[ωB97X-D3(BJ)] abstraction TaBr5(g) + H(g) → TaBr4(g) + HBr(g): reaction entropy at 298 K and 1 bar = 55.2 J/(mol K), zero-point contribution to the reaction enthalpy = 13.2 kJ/mol
[rev-vdW-DF2] Me-amd adsorbed on Si-terminated CoSi2(111), Me-amd: N,N'-dimethylacetamidinate (remark: this method missed its lab check): formation energy (against CH4(g), NH3(g) and H2(g)) = 3.01 eV
[r2SCAN with HSE06 band edges] cubic strontium titanate, As interstitial defect (As_i), optimal growth conditions for doping, As at 0 eV on a chemical-potential scale where the pure element is 0 (remark: a lower state may be missing; not checked against measurements): formation energy with Fermi level at valence band top (charge +4) = -2.63 eV, formation energy with Fermi level at valence band top (charge +3) = -1.72 eV, formation energy with Fermi level at valence band top (charge +2) = 1.52 eV, formation energy with Fermi level at valence band top (charge +1) = 4.43 eV, formation energy with Fermi level at valence band top (charge 0) = 7.52 eV, formation energy with Fermi level at valence band top (charge -1) = 10.21 eV
[r2SCAN-D4//PBE0-D3(BJ)] gas-phase reaction Al(N(CH3)2)2(Me-amd) → AlH(N(CH3)2)(Me-amd) + CH3NCH2, Me-amd: N,N'-dimethylacetamidinate (remark: not checked against measurements): reaction enthalpy at 298 K = 168.7 kJ/mol
[r2SCAN+rVV10] polar orthorhombic (Pca21) Hf0.5Zr0.5O2 with Ge on 3.12% of the cation sites, fully relaxed Zr16Hf15GeO64 supercell, one special quasi-random structure: mean Bader charge of Ge = 2.51 e, mean Bader charge of Hf = 2.73 e, mean Bader charge of Zr = 2.69 e, mean Bader charge of O = -1.35 e
[PBEsol ΔSCF on r2SCAN+rVV10 geometries] bare NiAl(110), surface Ni atom (bonded to 6 Al and 4 Ni, and to Cl of the adsorbate; 0.1 Å below the adsorbate-free surface's top heavy atom) beside reacted GaCl3 (split into Cl2Ga (on Al and Ni) and Cl (on Al and Ni)), coverage 1.08 per nm² (remark: its lab check passed, but had no case like this; other products may be lower): core-level Ni 2p3/2 binding energy (from the Fermi level, calibrated to one measured line) = 852.43 eV, core-level Ni 2p3/2 binding-energy shift (relative to the substrate's own line) = -0.44 eV
[DFT (r2SCAN)] amorphous InGaZnO4 of low density (5.53 g/cm³), H atom (of a hydroxyl; nearest O at 0.974 and 2.03 Å; its O has Ga at 1.93 Å (which has 4 O), In at 2.22 Å (5 O)) at interstitial H (charge -1; as a hydroxyl; nearest metals In at 2.6 Å, Ga at 2.6 Å, Ga at 3.1 Å, In at 3.3 Å and Ga at 3.4 Å) (remark: such values missed their lab check, which had only other elements; a learned potential made the glass; metals trap two of the electrons, and in HSE06 such forms are almost never as stable as charge +1): quadrupole coupling C_Q of ²H = 0.272 MHz, field-gradient asymmetry η = 0.08
[CCSD(T)//PBE0-D3(BJ)] gas-phase reaction Cu(hfac)(vtms) → Cu(vtms) + hfac, hfac: hexafluoroacetylacetonato, vtms: vinyltrimethylsilane (remark: not checked against measurements): bond dissociation enthalpy at 298 K = 522.6 kJ/mol
[DFT (LDA)] polar orthorhombic (Pca21) Hf0.5Zr0.5O2 with Sc on 6.25% of the cation sites and compensating vacancies on 1.56% of the O sites, clamped to the polar phase's (111) plane at -1% biaxial strain, in its own lowest orientation, one quasi-random Hf15Zr15Sc2O63 cell (remark: not checked against measurements): energy relative to the polar Pca21 film = -0.6 meV per formula unit
[RPBE + harmonic transition-state theory on rescaled rev-vdW-DF2 geometries and vibrations] near-surface diffusion of atomic O into the Ta(110) slab, 1.6 oxygen atoms nm⁻², surface to subsurface (depth ≤ 2.15 Å), most stable site in each region: log10 of the rate constant in s⁻¹ (200 °C) = -10.3, log10 of the rate constant in s⁻¹ (300 °C) = -6.2, log10 of the rate constant in s⁻¹ (400 °C) = -3.4
[HSE06//r2SCAN+rVV10] Si(110), with one H on each top Si atom, after adsorbing 9.6 H per nm², 1.25 nm² cell (remark: a rebuilt layer, which a real surface needn't reach; r2SCAN+rVV10 missed its lab check on level shifts): highest occupied level of the slab's upper half (relative to vacuum) = -5.18 eV, lowest unoccupied level of the slab's upper half (relative to vacuum) = -3.41 eV
[B2GP-PLYP-D3(BJ)//ωB97X-D3(BJ)] gas-phase ion-pair formation e⁻ + SnH2(NMe2)2 → SnH(NMe2)2⁺ + H⁻ + e⁻ (remark: not checked against measurements): thermochemical threshold energy at 0 K = 8.59 eV
[PBEsol on r2SCAN+rVV10 geometries] (001)-oriented SrRuO3/P4mm-BaTiO3/SrRuO3 heterostructure with SrO-terminated electrodes under short-circuit boundary conditions, 17 cation planes thick, ending in TiO2, cubic perovskite SrRuO3 strained to fit the film, abrupt single-domain model, with Zr in place of all the outermost cations at its top interface, at the bottom electrode (remark: the same calculation in r2SCAN+rVV10 missed its lab check; a band edge is near the Fermi level in r2SCAN+rVV10, so carriers may spill into the film; includes any change in the interface's bonding): change in the electron barrier on polarization switching (pointing away from the electrode minus toward it) = 0.84 eV
[RPBE//rev-vdW-DF2] the reaction ZrCl4* + SiH3* → ZrCl3* + SiH3Cl* on Si-terminated ZrSi2(021) (axes c < a < b) (remark: the saddle has no imaginary mode on a rigid slab): activation barrier from the separately adsorbed reactants = 1.01 eV
[rev-vdW-DF2 with HSE06 band edges] Al7GaN8 (space group Cm), Hf dopant on an Al site (Hf_Al), ordered alloy, 4b site with 4 N nearest neighbors at an average distance of 1.89 Å, chemical potentials set to those of the pure elements (remark: not checked against measurements): formation energy with Fermi level in mid gap = 0.74 eV, most stable charge with Fermi level in mid gap = 1 e
[DFT (r2SCAN)] HfZrO4 (HZO) (space group Pc), La dopant on a Zr site (La_Zr), ferroelectric orthorhombic phase with alternating (001) planes of Hf and Zr, q = -1: Bader charge of Hf (mean over 3 atoms 3.5 Å from the defect's centre) = 2.65 e, Bader charge of Hf (one atom 3.6 Å from the defect's centre) = 2.65 e, Bader charge of O (one atom 3.6 Å from the defect's centre) = -1.33 e, Bader charge of Zr (one atom 3.6 Å from the defect's centre) = 2.67 e, Bader charge of Hf (one atom 3.7 Å from the defect's centre) = 2.64 e, Bader charge of Zr (one atom 3.8 Å from the defect's centre) = 2.65 e